Simulation summary

DFT-r2SCAN run on rhombohedral Ca2AgZn16 [R3m] finished: volume-normalized absorption cross section of a small nanosphere in water (400–700 nm) = 11 μm²/μm³, volume-normalized absorption cross section of a small nanosphere in water (700–1350 nm) = 3.4 μm²/μm³
DFT-r2SCAN run on tetragonal Mo2Rh9Cu [P4/mmm] finished: Mo 4d partial density of states at the Fermi level per eV per Mo atom = 0.52, Rh 4d partial density of states at the Fermi level per eV per Rh atom = 0.65, Cu 3d partial density of states at the Fermi level per eV per Cu atom = 0.31
DFT-r2SCAN run on tetragonal SrRhN [P42/mmc] finished: mean Bader basin volume V_Bader of Sr = 17.6 Å³, mean Bader basin volume V_Bader of Rh = 24.5 Å³, mean Bader basin volume V_Bader of N = 13.1 Å³
DFT-r2SCAN run on orthorhombic NbZn4 [Imma] finished: interband ε2 at 3 eV = 12, interband ε2 at 5 eV = 19
DFT-r2SCAN run on Ba2SrZn2 [Cmmm] finished: bulk modulus B = 12 GPa
DFT-r2SCAN run on rhombohedral Mn4Co8Ga3Ge [R-3m] finished: Mn 3d partial density of states at the Fermi level per eV per Mn atom = 0.56, Co 3d partial density of states at the Fermi level per eV per Co atom = 0.64, Ga 4s partial density of states at the Fermi level per eV per Ga atom = 0.017, Ga 4p partial density of states at the Fermi level per eV per Ga atom = 0.15, Ge 4s partial density of states at the Fermi level per eV per Ge atom = 0.016, Ge 4p partial density of states at the Fermi level per eV per Ge atom = 0.15
r2SCAN+rVV10 run on PbSc2Te4 [Cmcm] finished: 6s orbital population per Pb atom (occupied states) = 2.0, DOS-weighted average of E − E_VBM over occupied Pb 6s states = -7.90 eV, 6p orbital population per Pb atom (occupied states) = 1.7, 3d orbital population per Sc atom (occupied states) = 1.7, DOS-weighted average of E − E_VBM over occupied Sc 3d states = -2.45 eV, 5s orbital population per Te atom (occupied states) = 1.8
DFT-r2SCAN run on monoclinic Ga5Al [P21/m] finished: 4s orbital population per Ga atom (occupied states) = 1.1, DOS-weighted average of E − EF over occupied Ga 4s states = -5.79 eV, 4p orbital population per Ga atom (occupied states) = 1.9, DOS-weighted average of E − EF over occupied Ga 4p states = -4.20 eV, 3p orbital population per Al atom (occupied states) = 1.8, DOS-weighted average of E − EF over occupied Al 3p states = -4.44 eV
r2SCAN+U run on tetragonal Mg30CrTiO32 [P4/mmm] finished: me* (∥ ab) = 18 m_0
DFT-r2SCAN run on cubic Ni4SnSe8 [F-43m] finished: volume per atom = 21.4 Å^3/atom
DFT-r2SCAN run on trigonal Rb3Ac(AsO4)2 [P-3m1] finished: E above hull = 16 meV atom⁻¹, cohesive energy per atom = 4.63 eV per atom, D_calc = 4.75 g/cm^3, ΔHf (incl. SOC) = -2.179 eV per atom
DFT-r2SCAN run on Mg3RuPd2Sn3 [P-62m], 119Sn Mössbauer spectrum finished: Sn IS vs. CaSnO3 or SnO2 = 1.79 mm/s, quadrupolar splitting for Sn = 1.04 mm/s, electric field gradient (EFG) Vzz at tin nuclei = -11.6 ×10²¹ V/m², quadrupole asymmetry parameter for tin = 0.71